Simulation summary

Task: estimate the r2SCAN molecular dynamics result for the recoil ejection of MoS from the surface of initially bare Mo(110), then modified (added S: 4.8 per nm²) (kick along the outward normal to the group MoS as a whole with ligands that it shared with its neighbours, which has 10 Mo-Mo, 1 Mo-S and 2 S-Mo bonds to the surface and whose Mo lies 1.74 Å below the highest atom, 0.84 nm² cell at 0 K, one trajectory after a recoil of 11.47 eV).
Answer: normal component of the MoS kinetic energy after 131.94 fs 1.66 eV, normal component of the MoS kinetic energy after 166.96 fs 1.09 eV and normal component of the MoS kinetic energy after 208.21 fs 0.82 eV